Simulation summary

crystal	symmetry	case	theory	fraction of the mode's kinetic energy localized on the defect's Li atom	tilt of the defect Si atom's oscillation direction away from the c-axis [degrees]
wurtzite GaN	P63mc	Li on Ga's site next to Si on Ga's site, charge 0, Cs symmetry, local vibrational mode: the 7th highest of 11, in a phonon gap	r2SCAN	0.02	64